Computed values

Ta(CH₂)(CH₃)* decomposition to Ta(CH₃)* and CH₂* over the N-terminated (101̄1) facet of epsilon-TaN / RPBE//rev-vdW-DF2 / activation barrier relative to the adsorbed reactant: 0.44 eV
aminated (001) surface of monoclinic HfO₂ with 3.8 bridging NH₂ and 3.8 bridging OH groups per nm², Cl atom (bonded to Cl, and to N and Hf of the surface) of intact adsorbed Cl2, coverage 0.95 × 10¹⁴ cm⁻² / PBEsol ΔSCF on r²SCAN+rVV10 geometries (remark: its lab check passed, but had no case like this; the surface is metastable, as it has a lower form; at best metastable, as a reacted form is lower; a bond of the surface opens; less sure, as electrons probably drifted into a level that the hole pulls down) / Cl 2p3/2 BE (vs. E_vac of the adsorbate-free surface, one-point calibration to experiment): 204.30 eV
gaseous LaCp2Br, name: bromobis(cyclopentadienyl)lanthanum / ωB97M-V//ωB97X-D3(BJ) / La 5d character of the added electron's orbital in the geometry-optimised anion: 57 % / La 6s character of the added electron's orbital in the geometry-optimised anion: 24 % / C 2p character of the added electron's orbital in the geometry-optimised anion: 9 % / added-electron orbital character not attributable to occupied free-atom shells (geometry-optimized anion): 10 % / excess-electron orbital RMS radius (optimised anion): 2.5 Å
amorphous multicomponent oxide with In, Ga and Zn cations in a mole ratio of 2:3:1, O atom (bonded to 2 In and 2 Zn; 3.31 Å from the defect) at an O vacancy holding one H (charge -1; as H on metal; the missing O was bonded to 1 In, 1 Ga and 2 Zn; nearest metals Zn at 1.8 Å, Zn at 1.9 Å, Ga at 2.1 Å, In at 2.4 Å and In at 3.4 Å) / r2SCAN (remark: such values missed their lab check; a learned potential made the glass; metals trap two of the electrons, and in HSE06 such forms are almost never as stable as charge +1) / ¹⁷O quadrupolar coupling constant C_Q: -1.66 MHz / electric field gradient asymmetry parameter: 0.66
gaseous InCl2(SMe), name: dichloro(methanethiolato)indium / binary-encounter-Bethe (BEB) theory on G0W0 levels//ωB97X-D3(BJ) (remark: this method missed its lab check) / peak electron-impact TICS: 17.6 Å²
B in-diffusion at the Ni-terminated δ-Ni₂Si(100) surface, axes b < a < c, 1.9 B atoms/nm², from its most stable site up to 2.15 Å deep to that 2.15 to 4.3 Å deep / RPBE on rescaled rev-vdW-DF2 geometries (remark: not checked against measurements; a whole plane shifted sideways, so it may depend on the slab's size) / overall activation barrier Ea (not ZPE-corrected): 1.96 eV
InAlP₂ in P4̄m2, Ruᵢ defect / r2SCAN (remark: the spin is unsure; a lower state may be missing) / unpaired electron count at charge +2: 0.0 / unpaired electron count at charge +1: 1 / unpaired electron count at charge 0: 2 / unpaired electron count at charge -1: 1 / unpaired electron count at charge -2: 0.0 / m_loc(Ru), q = +1, PAW-sphere projection: 0.70 μ_B
(111) face of bare aluminum, ordered monolayer of the phosphonic acid C6H2F5O3P (R-PO(OH)2 → RPO3H* + ½ H2, R = pentafluorophenyl), 3.63 molecules/nm², 2 per cell / rev-vdW-DF2 (remark: this kind of calculation missed its lab check; such tilts were far too large) / average chain tilt angle with respect to the surface normal: 33 deg
SiO₂(101) (α-cristobalite, 4.9 single silanols/nm²), band of the C-C stretch of CH bonded to two C and Ru (mixed with the skeletal bend at CH bonded to two C and Ru; bend of CH bonded to two C and Ru; the lower in wavenumber of 2 such; one mode per cell) at the reacting site after the step Ru(chd)(CO)3 → Ru(chd)(CO)2* + CO (chd = 1,3-cyclohexadiene), cell area 1.6 nm² / r²SCAN+rVV10 (remark: not checked against measurements; the product may have lower forms) / IR band intensity per simulation cell (electric field along the surface normal): 3.3 km/mol
gas-phase dissociation MoOCl(NMe2)⁺ → MoOCl + NMe2⁺ (rearranged) / ωB97M-V//ωB97X-D3(BJ) (remark: not checked against measurements) / energy of dissociation at 0 K: 1.57 eV
amorphous multicomponent oxide with In, Ga and Zn cations in a mole ratio of 4:1:1, Ga atom (neighbours O at 1.82, 1.84, 1.85 and 1.88 Å; nearest metal In at 3.09 Å), quenched, defect-free, sample ID 5 / r2SCAN (remark: not checked against measurements; a learned potential made the glass) / initial-state Ga 1s core-level binding energy shift relative to the Ga average in the defect-free film: 0.05 eV
amorphous Ga-Zn-O with Ga:Zn = 1:5, Zn atom (bonded to 4 O; 2.48 Å from the defect) at an O vacancy holding two H (charge +2; as one H on metal and a hydroxyl; the missing O was bonded to 1 Ga and 3 Zn; nearest metals Ga at 1.8 Å, Zn at 1.9 Å, Zn at 2.5 Å, Ga at 3.2 Å and Zn at 3.2 Å) / r2SCAN (remark: such values missed their lab check; a learned potential made the glass) / C_Q(⁶⁷Zn): -26.4 MHz / electric field gradient asymmetry parameter: 0.22
Ni diffusion along the Cu(111)/β-Si₃N₄(0001) coincidence interface, 9:1 coincidence cell, rotation angle 0°, Si₃N₄ strained by -0.3% and -0.3% / r2SCAN (remark: this method missed its lab check; an idealized interface) / Ni–V pair migration energy along [1̄01] (Cu sites): 1.35 eV / Ni–V pair migration energy along [12̄1] (Cu sites): 1.35 eV / Em(Ni_i) along [1̄01], interstitial or interstitialcy: 2.09 eV / Em(Ni_i) along [12̄1], interstitial or interstitialcy: 2.09 eV
one V atom on a free-standing octahedral (1T) PtS₂ monolayer missing one S atom from the upper face and a nearest S atom from the lower face / r²SCAN+rVV10 (remark: not checked against measurements; may not be converged; the empty opening is metastable; a lower state that displaces an atom of the sheet isn't counted) / ΔE‡ for passage through the sheet from the most stable site: 0.58 eV
TaC in Fm3̄m, one S atom captured by the Ta monovacancy / PBEsol on rescaled r²SCAN geometries (remark: not checked against measurements; the small cell strains the interstitial, raising its energy) / log10 of the vacancy concentration per host atom required to trap 50% of the S at 100 °C: -69.1 / log10 of the vacancy concentration per host atom required to trap 50% of the S at 400 °C: -38.6 / log10 of the vacancy concentration per host atom required to trap 50% of the S at 800 °C: -24.4
HfSi2 in Cmcm, free-standing 3.16 nm thick (010) film, 21 atomic layers, both faces Si-terminated and cut 2.10 Å above the next Hf layer, 300 K, current along [001], by projection on atomic spheres / r2SCAN / fraction of the ballistic conductance carried by layer 1 from the top (Si): 11.3 % / fraction of the ballistic conductance carried by layer 2 from the top (Hf): 10.5 % / fraction of the ballistic conductance carried by layer 3 from the top (Si): 1.8 % / fraction of the ballistic conductance carried by layer 4 from the top (Si): 1.5 % / fraction of the ballistic conductance carried by layer 5 from the top (Hf): 6.1 % / fraction of the ballistic conductance carried by layer 6 from the top (Si): 2.3 %